DFT results

We ran r2SCAN+rVV10, for the best-conducting or the mean polarisation on TlCu2Se2 [I4/mmm] and found that its ħω_p of the lowest plasmon (most conductive polarisation or polarisation average) is 1.42 eV.
When Pd3PtIn4 [Im-3m] is calculated with r2SCAN, for the best-conducting or the mean polarisation (remark: above a zero of ε1 at 3.94 eV that is too damped to count), the ħω_p of the lowest plasmon (most conductive polarisation or polarisation average) is 11.57 eV.
When ZrTe3 [P21/m] (wavelength: 633, thickness: 10) is calculated with r2SCAN, for the best-conducting or the mean polarisation, the ħω_p of the lowest plasmon (most conductive polarisation or polarisation average) is 17.86 eV.
We ran PBE, for the best-conducting or the mean polarisation on Ta2W5Ru [P4/mmm] (wavelength: 633, thickness: 10) and found that its ħω_p of the lowest plasmon (most conductive polarisation or polarisation average) is 14.99 eV.
We ran r2SCAN+rVV10, for the best-conducting or the mean polarisation on ScCu2 [I4/mmm] and found that its ħω_p of the lowest plasmon (most conductive polarisation or polarisation average) is 12.99 eV.
When MgPtIn [F-43m] (wavelength: 633, thickness: 10) is calculated with PBEsol, for the best-conducting or the mean polarisation (remark: above a zero of ε1 at 3.57 eV that is too damped to count), the ħω_p of the lowest plasmon (most conductive polarisation or polarisation average) is 6.55 eV.
We ran r2SCAN, for the best-conducting or the mean polarisation on BaIn4 [I4/mmm] and found that its ħω_p of the lowest plasmon (most conductive polarisation or polarisation average) is 10.57 eV.
When AgCd2NbF6 [R-3] is calculated with r2SCAN, for the best-conducting or the mean polarisation, the ħω_p of the lowest plasmon (most conductive polarisation or polarisation average) is 3.42 eV.
When Y2Mg2Zn [I4/mmm] is calculated with r2SCAN, for the best-conducting or the mean polarisation, the ħω_p of the lowest plasmon (most conductive polarisation or polarisation average) is 12.05 eV.
When Sr3Nb2O7 [I4/mmm] (wavelength: 633, thickness: 10) is calculated with r2SCAN+rVV10, for the best-conducting or the mean polarisation, the ħω_p of the lowest plasmon (most conductive polarisation or polarisation average) is 1.94 eV.
We ran r2SCAN, for the best-conducting or the mean polarisation on ordered MgIn0.5Ga0.5 [P4/mmm] and found that its ħω_p of the lowest plasmon (most conductive polarisation or polarisation average) is 12.31 eV.
When BaPt2B [P4/mbm] (wavelength: 633, thickness: 10) is calculated with PBEsol, for the best-conducting or the mean polarisation, the ħω_p of the lowest plasmon (most conductive polarisation or polarisation average) is 0.91 eV.
When ScAu2 [I4/mmm] (wavelength: 633, thickness: 10) is calculated with PBE, for the best-conducting or the mean polarisation, the ħω_p of the lowest plasmon (most conductive polarisation or polarisation average) is 10.71 eV.
We ran r2SCAN+rVV10, for the best-conducting or the mean polarisation on SrSb3 [Pm-3m] (wavelength: 513, thickness: 10) and found that its ħω_p of the lowest plasmon (most conductive polarisation or polarisation average) is 14.51 eV.
When palladium cobaltate delafossite is calculated with r2SCAN+rVV10, for the best-conducting or the mean polarisation, the ħω_p of the lowest plasmon (most conductive polarisation or polarisation average) is 8.77 eV.
When SrMgSn3 [I4mm] is calculated with r2SCAN, for the best-conducting or the mean polarisation, the ħω_p of the lowest plasmon (most conductive polarisation or polarisation average) is 11.87 eV.
We ran r2SCAN, for the best-conducting or the mean polarisation on BaAu [Pm-3m] and found that its ħω_p of the lowest plasmon (most conductive polarisation or polarisation average) is 2.77 eV.
When ScIr2Al [Fm-3m] (wavelength: 633, thickness: 10) is calculated with PBEsol, for the best-conducting or the mean polarisation (remark: above a zero of ε1 at 0.16 eV that is too damped to count), the ħω_p of the lowest plasmon (most conductive polarisation or polarisation average) is 17.08 eV.
When PdPtBi4 [P4/mmm] is calculated with r2SCAN+rVV10, for the best-conducting or the mean polarisation, the ħω_p of the lowest plasmon (most conductive polarisation or polarisation average) is 14.40 eV.
When Hf3Te2 [I4/mmm] (wavelength: 633, thickness: 10) is calculated with r2SCAN+D4, for the best-conducting or the mean polarisation, the ħω_p of the lowest plasmon (most conductive polarisation or polarisation average) is 18.22 eV.
When zirconium silicon sulfide [P4/nmm] is calculated with r2SCAN, for the best-conducting or the mean polarisation, the ħω_p of the lowest plasmon (most conductive polarisation or polarisation average) is 19.93 eV.
We ran PBEsol, for the best-conducting or the mean polarisation on LiCuAl [P6_3/mmc] (wavelength: 250, thickness: 10) and found that its ħω_p of the lowest plasmon (most conductive polarisation or polarisation average) is 13.72 eV.
When K2Pd2In [P4/nmm] (wavelength: 633, thickness: 10) is calculated with r2SCAN, for the best-conducting or the mean polarisation, the ħω_p of the lowest plasmon (most conductive polarisation or polarisation average) is 3.99 eV.
When CaY2Te3 [Immm] (wavelength: 633, thickness: 200) is calculated with PBEsol, for the best-conducting or the mean polarisation, the ħω_p of the lowest plasmon (most conductive polarisation or polarisation average) is 1.57 eV.